DFT results

Co(acac)2/purge/SiH3N(CH3)2/purge thermal ALD cycle for CoSi on CoSi(100) (Co/Si termination), doses: 10 Pa for 2 s then 100 Pa for 10 s, with 5 s purges, acac: acetylacetonate | a mean-field microkinetic model on RPBE//rev-vdW-DF2 (worse than guessing on published processes) (remark: this model missed its lab check; growth from the precursor alone may be false; the model has no sink for the precursor's carbon, so any that stays limits growth; no growth of CoSi, with solid C favoured; that may be false, as this functional puts deposition too far uphill) | net Co growth per cycle (100 °C): 0.00 atoms/nm² | net Si growth per cycle (100 °C): 0.00 atoms/nm²